Calculated properties

SG4 run on TiCu3Al2 (P63/mmc), (10-10) surface, 3.5 Å film finished: density of states within about 0.2 eV of the Fermi level = 0.803 states/eV per atom
HSE06 run on BaPdP (No. 187), neutral Ba_i, supercell of 24 atoms (remark: doubtful) finished: density of states within about 0.4 eV of the Fermi level = 0.200 states/eV per atom
PBEsol run on NiAu3As8 (R-3), neutral As vacancy (next to 1 As, 2 Au and 1 Ni), 24-atom cell, from the pure elements finished: formation energy = 1.5 eV
HSE06 run on Na2PbMnBr6 (No. 146), neutral V_Br (site 2 of 2), supercell of 30 atoms finished: computed widest gap near the Fermi level = 2.198 eV, computed gap between filled and empty levels = 1.315 eV, net spin moment of the cell = 14 μB, largest spin moment on one atom = 4.654 μB
HSE06 run on Ir21Al2Cd (No. 71) (remark: doubtful: it includes the strain energy of another functional's geometry) finished: energy of mixing from Ir7Cd and Ir7Al in the Fm-3m structure = -13.39 meV/atom
HSE06 run on SrTiPt2Al (No. 119), Sn_Al, 1-in-5 replacement finished: substitution energy = 0.6 eV
HSE06 run on AuSnBi2 (Pmmn), (100) surface, 7.8 Å film (remark: doubtful) finished: density of states within about 0.2 eV of the Fermi level = 0.436 states/eV per atom
SG4 run on LaYCu2O2Te2 (P4mm), I substituting for Te (site 1 of 2), 1 in 8 finished: substitution energy = 0.8 eV
r2SCAN+D3(BJ) run on Ga4Al4TeSe7 (No. 156), Zn_Ga (site 2 of 4), 1-in-16 replacement (remark: doubtful: the moment doesn't fit the electron count, so bands are partly filled on this k-mesh) finished: computed widest gap near the Fermi level = 0.990 eV, computed gap between filled and empty levels = 0.000 eV
r2SCANh run on double perovskite MgLa2TiO6, Pb_La, 1-in-8 replacement finished: computed widest gap near the Fermi level = 2.675 eV, computed gap between filled and empty levels = 1.054 eV, net spin moment of the cell = 1 μB, largest spin moment on one atom = 0.186 μB
HISS run on LaAgAsF, (100) surface slab, ≈8-Å-thick layer, indices in the ordered crystal's lattice basis finished: ionization energy = 4.0 eV
MS-B86bl run on MnPtGe (P-6m2), (11-20) surface, 6.4 Å film finished: work function = 4.4 eV
PBEsol+D3(BJ) run on Ag2CdSnS3Se (No. 8) (remark: doubtful: it includes the strain energy of another functional's geometry) finished: formation energy = -0.3 eV/atom
r2SCAN run on SrCoIrGe2 (No. 22) finished: computed band gap = 0.0 eV
r2SCAN run on Cu6InGa (P-6m2) finished: lattice constant a = 5.316 Å, lattice constant c = 4.253 Å
SevenNet-l3i5 (machine-learned potential) run on Sr2SnRuO6 (No. 12) finished: transverse speed of sound in a polycrystal = 2.777 km/s, elastic Debye temperature = 393.3 K
BEEF-vdW run on Ba2SrGa (No. 123), La_Ba, 1-in-16 replacement finished: density of states within about 0.4 eV of the Fermi level = 1.097 states/eV per atom
PET-MAD-S 1.6 (machine-learned potential) run on Mg3YLu2Ir2Au (No. 38) finished: bulk modulus = 92 GPa
r2SCAN+D3(BJ) run on VSeSH (No. 6) finished: volume = 14 Å³/atom
r2SCAN+D3(BJ) run on Nb6MoSn (No. 200), neutral V_Nb, vs. pure elements, 32 atoms/cell finished: formation energy = 3.5 eV
PBEsol run on SrSnCdSb2 (No. 36) finished: density of states within about 0.4 eV of the Fermi level = 0.190 states/eV per atom
WC run on TiNi2Si2 (No. 139) finished: formation energy = -0.7 eV/atom
r2SCAN run on HfZrTi3N5 (R3m), C substituting for N (site 3 of 5), 20% C finished: density of states within about 0.4 eV of the Fermi level = 0.347 states/eV per atom
OFR2 run on TaPtCuZn (No. 216), (110) surface, 13.0 Å slab (remark: doubtful: it includes the strain energy of another functional's geometry) finished: surface energy = 2.0 J/m2
HSE06 run on Ga2Al3P4Sb (No. 44), As_P (site 3 of 4), 1-in-12 replacement finished: computed widest gap near the Fermi level = 1.417 eV, computed gap between filled and empty levels = 1.417 eV
HSE06+D3(BJ) run on HgP2 (No. 164), neutral P_Hg, 27-atom supercell, P-rich conditions (remark: doubtful: it includes the strain energy of another functional's geometry) finished: formation energy = 1.9 eV
PBEsol run on FePt3Ni8 (No. 10) finished: density of states within about 0.4 eV of the Fermi level = 1.307 states/eV per atom, spin polarisation near the Fermi level = -46.68 %, largest spin moment on one atom = 2.929 μB
r2SCAN run on RbMnO2 (No. 2), neutral V_O (site 4 of 6), supercell of 24 atoms (remark: not the ground state; doubtful: a missing or small moment may come from starting with too little spin, or none) finished: net spin moment of the cell = 24 μB, largest spin moment on one atom = 3.509 μB
MS-B86bl run on paramontroseite vanadium dioxide finished: density of states within about 0.4 eV of the Fermi level = 0.382 states/eV per atom, spin polarisation near the Fermi level = 99.91 %, largest spin moment on one atom = 1.098 μB
PBEsol run on Ni13Au3 (No. 38), Li_Au (next to 2 Au and 10 Ni), 1-in-6 replacement finished: density of states within about 0.4 eV of the Fermi level = 1.439 states/eV per atom, net spin moment of the cell = 14.95 μB, largest spin moment on one atom = 0.680 μB
PBEsol+D3(BJ)+SOC run on AsSeCl (No. 156), two-dimensional structure, 2-layer-thick film (remark: doubtful) finished: ionization energy = 4.6 eV
HSE06 run on Ta2NbRu2Cu, (110) surface slab, thickness of about 8 Å, with substitution of the outermost Ru by Co finished: density of states within about 0.2 eV of the Fermi level = 0.454 states/eV per atom